DFT results

According to r2SCAN+rVV10, trigonal Se in P3221 (+3.6% biaxial strain in the (11-20) plane) has an energy relative to the unstrained structure of 11.84 meV per atom and an average in-plane stress (σ_xx + σ_yy)/2 (tensile > 0) of 1.994 GPa. According to SevenNet-0 (machine-learned potential), GaAlN2 in P3m1 (+1% biaxial strain in the (11-20) plane) has an energy relative to the unstrained structure of 2.405 meV per atom and an average in-plane stress (σ_xx + σ_yy)/2 (tensile > 0) of 3.443 GPa. According to DFT (PBE), Sr2InTaO6 in C2/m, monoclinic (biaxial ε_∥ = +3%, (100) plane) has an energy relative to the unstrained structure of 19.92 meV per atom and an average in-plane stress (σ_xx + σ_yy)/2 (tensile > 0) of 7.404 GPa. At the DFT (PBEsol) level, K3TaNb2O9 in Cmmm, orthorhombic (uniaxial [010] strain of +1%, laterally clamped) shows an energy relative to the unstrained structure of 1.190 meV per atom and a uniaxial stress (tension positive) of 3.403 GPa. At the MACE-MPA-0 (machine-learned potential) level, a nanosheet of GeSb2SeTe3 (in-plane uniaxial ε = +3.6%, ⊥ shortest lattice translation, other dimensions kept constant) shows an energy relative to the unstrained structure of 5.261 meV per atom and a 2D uniaxial stress σ (positive in tension) of 2.071 N/m. According to MACE-MPA-0 (machine-learned potential), a nanosheet of ordered W0.75Mo0.25S2 (uniaxial ΔL/L_0 = -1% along the in-plane direction orthogonal to a shortest lattice vector) has an energy relative to the unstrained structure of 1.339 meV per atom and a 2D uniaxial stress σ (positive in tension) of -1.468 N/m. At the PET-OMat-S (machine-learned potential) level, Ta2Nb2AsP3 in Pmm2 (+2.4% uniaxial strain along [100]) shows an energy relative to the unstrained structure of 6.260 meV per atom and a uniaxial stress (tension positive) of 5.054 GPa. At the PET-OMAD-S (machine-learned potential) level, Ge2Si in P3m1, trigonal (uniaxial [11-20] strain of +2%, laterally clamped) shows an energy relative to the unstrained structure of 3.427 meV per atom and a uniaxial stress (tension positive) of 2.533 GPa. According to Stillinger-Weber (force field), CdHgZn6S8 in P3m1, trigonal (+4.5% shear, axes [11-20] and [1-100]) has an energy relative to the unstrained structure of 4.164 meV per atom and a τ_shear of 1.386 GPa. According to PET-MAD-S 1.6 (machine-learned potential), ZrAs2 in Pnma, orthorhombic (+6.75% shear, axes [100] and [010]) has an energy relative to the unstrained structure of 23.76 meV per atom and a τ_shear of 5.825 GPa. At the DFT (PBEsol) level, NaH2As3O9 in P-1, triclinic (biaxial ε_∥ = +0.5%, (001) plane) shows an energy relative to the unstrained structure of 0.089 meV per atom and an average in-plane stress (σ_xx + σ_yy)/2 (tensile > 0) of 0.471 GPa. At the MACE-MPA-0+D3(BJ) (machine-learned potential) level, ordered Mg0.5Zn0.5O in Pmma, orthorhombic (+2% equibiaxial strain in (100), other strain components zero) shows an energy relative to the unstrained structure of 9.314 meV per atom and an average in-plane stress (σ_xx + σ_yy)/2 (tensile > 0) of 6.089 GPa. According to MACE-MPA-0 (machine-learned potential), TlFeO3 in R-3c, rhombohedral (-3% equibiaxial strain in (10-10), other strain components zero) has an energy relative to the unstrained structure of 15.67 meV per atom and an average in-plane stress (σ_xx + σ_yy)/2 (tensile > 0) of -7.600 GPa. According to GFN1-xTB (tight binding), ordered Si0.5Sn0.5 in Pmma, orthorhombic (biaxial ε_∥ = +0.75%, (001) plane) has an energy relative to the unstrained structure of 0.663 meV per atom and an average in-plane stress (σ_xx + σ_yy)/2 (tensile > 0) of 0.566 GPa. At the PET-OMat-S (machine-learned potential) level, Fe2WMoO8 in P2, monoclinic (biaxial ε_∥ = -0.8%, (010) plane) shows an energy relative to the unstrained structure of 0.984 meV per atom and an average in-plane stress (σ_xx + σ_yy)/2 (tensile > 0) of -1.655 GPa. At the DFT (PBEsol) level, bcc Fe in Im-3m (+2.25% uniaxial strain along [110], other dimensions held) (remark: doubtful) shows an energy relative to the unstrained structure of 5.196 meV per atom.